DFT results

In6TeS2Se3 in Cm was studied in HSE06+D3(BJ), where its calculated band gap equals 1.26 eV.
The (100) facet of Rb2Cs2OAt2 in I4/mmm (11.3 Å film) was studied in hybrid DFT (HSE06), where its ionization energy equals 3.63 eV.
HfY5P6 in C2/m was studied in HSE03, where its density of states within about 0.4 eV of the Fermi level equals 0.156 states/eV per atom.
SrBa2Sb2 in P-3m1 was studied in DFT (PBEsol), where its shear modulus (Hill average) equals 12.49 GPa, its Young's modulus (Hill average) equals 32.78 GPa, its elastic constant C11 equals 47.81 GPa, its elastic constant C12 equals 26.32 GPa and its elastic constant C13 equals 17.30 GPa.
Within DFT (PBEsol), In2GaAs2Sb in I-4m2 is found to have a shear modulus (Hill average) of 25.79 GPa, a Young's modulus (Hill average) of 66.64 GPa, an elastic constant C11 of 91.97 GPa, an elastic constant C12 of 26.83 GPa, an elastic constant C13 of 41.60 GPa and an elastic constant C33 of 76.64 GPa.
Within DFT (r2SCAN), C substituting for N in Zr2VPdN in P4/mmm (1 in 6) (remark: doubtful: the cells may be in different spin or electronic states, so their differences needn't come from the stated change) is found to have a density of states within about 0.4 eV of the Fermi level of 0.610 states/eV per atom and a net spin moment of the cell of 8.306 μB.
The (10-10) facet of Ga2Au3Pd3 in P-62m (6.1 Å film) was studied in DFT (r2SCAN), where its density of states within about 0.2 eV of the Fermi level equals 0.377 states/eV per atom.
Se substituting for Mg in MgAl2O4 in I41/amd (1 in 4) was studied in DFT-LDA, where its calculated widest gap near the Fermi level equals 1.876 eV and its calculated gap between filled and empty levels equals 1.876 eV.
Within hybrid DFT (HSE06), a (0001) thin film of Pd4Sc3Mg2 (about 9 Å thick (on the ordered crystal's own axes), with Hf for the outermost Sc) is found to have a density of states within about 0.2 eV of the Fermi level of 0.667 states/eV per atom.
Within DFT (r2SCAN), the (001) facet of SrBa in Fd-3m (9.6 Å film) is found to have a mean distance to the nearest neighbour of 4.241 Å, a distance between the film's outermost nuclei of 7.598 Å and a shortest distance between two atoms of 4.154 Å.
The (100) surface of Ca4PbTe5 in I4/mmm (9.0 Å film) was studied in DFT-LDA (remark: doubtful: it includes the strain energy of another functional's geometry), where its surface energy equals 0.70 J/m2.
In-site Pt in wolframite TaInO4 in P2/c (12.5% Pt) was studied in DFT (PBEsol), where its net spin moment of the cell equals 1 μB and its largest spin moment on one atom equals 0.502 μB.
Within r²SCAN+D4, a neutral Cl monovacancy in Na2H4AlO4Cl in P4/nmm (48-atom cell, from the pure elements) is found to have a defect formation energy of 4.79 eV.
Sc-site Hf in ZrSc2N2 in R-3m (1 in 14) was studied in DFT (PBEsol), where its density of states within about 0.4 eV of the Fermi level equals 0.540 states/eV per atom.
Within DFT (PBEsol), Fe3ZrB2 in P6/mmm (remark: doubtful: it relaxed to a cell whose proportions differ from the given one's by over 8%) is found to have a density of states within about 0.4 eV of the Fermi level of 0.836 states/eV per atom, a spin polarisation near the Fermi level of -37.96 % and a largest spin moment on one atom of 0.902 μB.
A neutral Ba monovacancy in trigonal BaSi2 in P-3m1 (27-atom cell, Ba-rich) was studied in OFR2 (remark: doubtful: it includes the strain energy of another functional's geometry), where its defect formation energy equals 2.70 eV.